Simulation summary

Task: estimate the HSEsol result for CrHfAs2 (space group P-3m1).
Answer: DOS within ~0.4 eV of E_F 0.322 states/eV per atom and maximum atom-resolved spin moment 3.294 Bohr magnetons

Q: What does HSE give for NiAs-type IrSn (P = 3 GPa) (remark: without LO-TO splitting)?
A: The highest phonon wavenumber at q = 0 (without LO–TO splitting) is 182 cm^-1.